crystal  symmetry  case  expt.  theory  remark  result
PbCdTe2(11-20)  R-3m, No. 166  thickness t = 6.7 Å  -  r2SCAN+rVV10  -  valence band maximum below the vacuum level 4.79 eV
GeBi2Te4  R-3m, No. 166  atomically thin sheet, 2L  -  DFT (LDA)  -  cleavage energy E_cl 0.36 J/m²
AuCuSn8  C222  (100) surface, 6.4 Å film  -  WC  doubtful  density of states within about 0.2 eV of the Fermi energy 0.388 states/eV per atom
YNi2B2C(100)  I4/mmm, No. 139  thickness t = 3.5 Å  -  DFT-PBE  doubtful: it includes the strain energy of another functional's geometry  surface energy σ 2.09 J/m²
Fe2CoNi(110)  P4/mmm, No. 123  thickness t = 6.2 Å  -  DFT-PBE  -  electron work function 4.78 eV
wurtzite MgO  P63mc, No. 186  -  MgO (Fm-3m): formation enthalpy = -601.6 kJ/mol  MS2  doubtful: it includes the strain energy of another functional's geometry  ΔE_f -2.79 eV/atom
Mg3ZnGe2Si2N8  P1  -  -  DFT (r2SCAN)  -  V/N 11.1 Å³ per atom
Cd4SeS3  P-43m, No. 215  -  -  DFT-PBE  -  V/N 27.0 Å³ per atom
Mo2SSe3  P3m1, No. 156  -  -  DFT (LDA)  -  theoretical largest energy gap near the Fermi level 0.625 eV; theoretical E_gap (HOMO-LUMO) 0.625 eV
C15 Laves phase BaPd2  Fd-3m  -  -  DFT (r2SCAN)  -  density of states within about 0.4 eV of the Fermi energy 0.230 states/eV per atom
Sb  -  (11-20)-cut slab, t ≈ 11 Å, outermost Sb atoms replaced with Bi  -  HSEsol  doubtful: the step to a band edge, which was taken from another method's bands, may not hold here  theoretical energy gap 0.00 eV
β-Ti3Au  Pm-3n, No. 223  substitutional Ag impurity at the Au site (AgAu), site fraction 1/8  -  DFT (LDA)  -  density of states within about 0.4 eV of the Fermi energy 1.183 states/eV per atom